Q: What does HSE06 give for a Tc substitutional on Al in wurtzite AlN (charge +2, spin 1, about C3v symmetry, nucleus: Al with 4 N at 1.87 to 1.96 Å, 3.19 Å from the atom with the most spin, mean of 3 alike) (remark: the isotropic part lacks core polarization)?
A: The principal ²⁷Al hyperfine value (smallest in size) is 4.43 MHz, the principal ²⁷Al hyperfine value (middle in size) is 4.71 MHz and the principal ²⁷Al hyperfine value (largest in size) is 8.57 MHz.

Q: What does HSE06 give for La on Al's site next to a vacancy of O in α-Al2O3 (R-3c) (charge +1, spin 1/2, about C1 symmetry, nucleus: Al with 5 O at 1.74 to 1.98 Å, 3.86 Å from the atom with the most spin) (remark: the isotropic part lacks core polarization)?
A: The principal ²⁷Al hyperfine value (smallest in size) is 20.4 MHz, the principal ²⁷Al hyperfine value (middle in size) is 20.6 MHz and the principal ²⁷Al hyperfine value (largest in size) is 32.3 MHz.